| Crystal | Case | Functional | Remark | Reaction energy [eV] |
|---|---|---|---|---|
| a regular Si-O bond near the interface of SiO2 on Si0.5Ge0.5(001) strained to Si | 0.8 Å into the amorphous SiO2 from interface 1, total charge 0, reaction: among the atoms of Si-O + H2O, a step that breaks O-H and forms Si-O, Si-O and O-H | r²SCAN | one path at one site in one model; not checked against measurements | 1.35 |